Computed values

When PtCoAl in P6̄2m is calculated with MACE-MPA-0 (machine-learned potential), the shear modulus (Hill average) is 42.76 GPa, the Young's modulus (Hill average) is 117.9 GPa, the energy relative to the C2/m structure is 145.3 meV/atom, the Poisson's ratio (Hill average) is 0.379, the longitudinal speed of sound in a polycrystal is 4.376 km/s and the transverse speed of sound in a polycrystal is 1.933 km/s.
We ran MACE-MPA-0+D3(BJ) (machine-learned potential) on Rb₂SCl₄ in I4/mmm and found that its volume is 33 Å³/atom.
When FeCu₄S₅ in I4̄ is calculated with LDA (remark: doubtful: it includes the strain energy of another functional's geometry), the formation energy is -0.3 eV/atom.
When CoPt₁₂Ni₃ in P4/mmm is calculated with EAM (force field), the bulk modulus is 270 GPa.
When MnFe8Co2Ni in Pmm2 (on the lattice of MnFe8Pt2Ni) is calculated with HSE12, the calculated band gap is 0.0 eV.
We ran PET-OMat-S (machine-learned potential) on NbRuCoPt in Pmmm and found that its bulk modulus is 230 GPa.
When HgGe₃C₂ in P3m1 is calculated with PET-MAD-S 1.6 (machine-learned potential), the volume is 17 Å³/atom.
When VRu₂WN₄ in P3m1 is calculated with r2SCAN, the volume is 10 Å³/atom.